Simulation summary

With PBEsol on HSE06 geometries, we obtain for a Re-on-Mg substitution (Re_Mg) in periclase (MgO) (charge +1, spin 1, about D4h symmetry, nucleus: O with 6 Mg at 2.07 to 2.12 Å, 4.69 Å from the atom with the most spin, mean of 16 alike) an isotropic ¹⁷O hyperfine constant A_iso of -0.38 MHz, an A_dip(¹⁷O) (A∥ = A_iso + 2A_dip) of -0.19 MHz, a CQ(¹⁷O) of -0.10 MHz and a spin-up minus spin-down electron count in the atom's Voronoi cell of 0.001 electrons.
Calculations on the H-Zr pair (Hᵢ–Zr_Al) in alpha-Al₂O₃ (R3̄c, rhombohedral) (charge +1, spin 1/2, about C1 symmetry, nucleus: O with 1 H at 1.59 Å and 4 Al at 1.90 to 2.04 Å, 1.59 Å from the atom with the most spin) with DD-PBE0 on HSE06 geometries (remark: this charge is never the stable one) yield an isotropic ¹⁷O hyperfine constant A_iso of -95.9 MHz, an A_dip(¹⁷O) (A∥ = A_iso + 2A_dip) of -27.2 MHz, a CQ(¹⁷O) of 1.65 MHz and a spin-up minus spin-down electron count in the atom's Voronoi cell of 0.159 electrons.
Calculations on the La-Al pair (La_Zr–Al_Hf) in hafnium zirconium oxide (HfZrO₄) (Pc, monoclinic) (polar orthorhombic phase, Hf and Zr in alternate (001) planes, charge -1, spin 1/2, about C1 symmetry, nucleus: O with 1 Hf at 2.11 Å, 1 O at 2.11 Å and 2 Zr at 2.14 to 2.18 Å, 2.11 Å from the atom with the most spin) with DD-PBE0 on HSE06 geometries (remark: this charge is never the stable one) yield an isotropic ¹⁷O hyperfine constant A_iso of -68.9 MHz, an A_dip(¹⁷O) (A∥ = A_iso + 2A_dip) of -75.9 MHz, a CQ(¹⁷O) of -6.45 MHz and a spin-up minus spin-down electron count in the atom's Voronoi cell of 0.458 electrons.
With PBEsol on HSE06 geometries, we obtain for a S-on-O substitution (S_O) in monoclinic Ga₂O₃ (charge +3, spin 1/2, on the O site with 3 Ga at a mean 1.91 Å, about C1 symmetry, nucleus: O with 3 Ga at 1.86 to 1.98 Å, 2.7 Å from the atom with the most spin) (remark: this charge is never the stable one) an isotropic ¹⁷O hyperfine constant A_iso of -14.3 MHz, an A_dip(¹⁷O) (A∥ = A_iso + 2A_dip) of -14.8 MHz, a CQ(¹⁷O) of 3.67 MHz and a spin-up minus spin-down electron count in the atom's Voronoi cell of 0.096 electrons.
With HSE06, we obtain for the N-La pair (N_O–La_Zr) in monoclinic ZrO₂ (charge -1, spin 1/2, on the O site with 4 Zr at a mean 2.21 Å, about C1 symmetry, nucleus: O with 3 Zr at 2.05 to 2.13 Å, 2.83 Å from the atom with the most spin) (remark: this charge is never the stable one) an isotropic ¹⁷O hyperfine constant A_iso of -3.86 MHz, an A_dip(¹⁷O) (A∥ = A_iso + 2A_dip) of -2.44 MHz, a CQ(¹⁷O) of -0.62 MHz, an EFG asymmetry parameter η of 0.54, a spin-up minus spin-down electron count in the atom's Voronoi cell of 0.013 electrons and a Ns↑ − Ns↓ in the atom's PAW sphere of 0.001 electrons.
Calculations on a Mn-on-La substitution (Mn_La) in hexagonal La₂O₃ (P3̄m1, trigonal) (charge -1, spin 5/2, about C3v symmetry, nucleus: O with 1 Mn at 2.08 Å and 3 La at 2.41 to 2.48 Å, 2.08 Å from the atom with the most spin, mean of 3 alike) with r2SCAN on HSE06 geometries (remark: in a test radical the isotropic part was over 25% off the all-electron value) yield an isotropic ¹⁷O hyperfine constant A_iso of -5.56 MHz and an A_dip(¹⁷O) (A∥ = A_iso + 2A_dip) of 0.44 MHz.
Calculations on a Zn-on-Ge substitution (Zn_Ge) in tetragonal GeO₂ (charge -1, spin 1/2, about D2h symmetry, nucleus: O with 2 Ge at 1.80 Å and 1 Zn at 2.02 Å, 2.02 Å from the atom with the most spin, mean of 2 alike) with PBEsol on HSE06 geometries (remark: not a gapped ground state in this method) yield an isotropic ¹⁷O hyperfine constant A_iso of 2.96 MHz, an A_dip(¹⁷O) (A∥ = A_iso + 2A_dip) of -0.83 MHz, a CQ(¹⁷O) of 6.75 MHz and a spin-up minus spin-down electron count in the atom's Voronoi cell of 0.004 electrons.
With HSE06, we obtain for the La-F pair (La_Zr–F_O) in ZrSiO₄ (I4₁/amd, tetragonal) (charge +1, spin 1/2, about C1 symmetry, nucleus: O with 1 Si at 1.65 Å and 1 Zr at 2.11 Å, with the most spin) (remark: the defect's images may have set the spin's place) an isotropic ¹⁷O hyperfine constant A_iso of -58.4 MHz, an A_dip(¹⁷O) (A∥ = A_iso + 2A_dip) of -89.8 MHz, a CQ(¹⁷O) of -9.11 MHz, an EFG asymmetry parameter η of 0.79, a spin-up minus spin-down electron count in the atom's Voronoi cell of 0.550 electrons and a Ns↑ − Ns↓ in the atom's PAW sphere of 0.011 electrons.